(O$_{2}$)_i in amorphous In–Ga–Zn–O (In:Ga:Zn = 2:1:3); r²SCAN (remark: a learned potential made the glass; not checked against measurements, and a related check on crystals missed); standard deviation over sites beside voids of the transition level (0/-2): 0.25 eV; standard deviation over sites beside voids of the transition level (0/-1): 0.30 eV; standard deviation over sites beside voids of the transition level (-1/-2): 0.33 eV
an interstitial O2 molecule in amorphous In2O3; HSE (remark: a learned potential made the glass; not checked against measurements, and a related check on crystals missed); standard deviation over sites beside voids of the transition level (0/-2): 0.28 eV; standard deviation over sites beside voids of the transition level (0/-1): 0.48 eV; standard deviation over sites beside voids of the transition level (-1/-2): 0.23 eV